Calculated properties

Ge(111), with one H on each top Ge atom, reaction Ge-H* + TiCl4 → Ge-TiCl3* + HCl (ligand exchange on a hydrogen-ended surface), 1.25 nm² supercell; r2SCAN+rVV10; H-Cl distance at the transition state (a bond that the reaction forms): 1.43 Å; Ti-Ge distance at the transition state (a bond that the reaction forms): 2.82 Å; Ge-H distance at the transition state (a bond that the reaction breaks): 2.06 Å; Ti-Cl distance at the transition state (a bond that the reaction breaks): 2.54 Å; lower bound on the transition state's imaginary frequency: 203 cm-1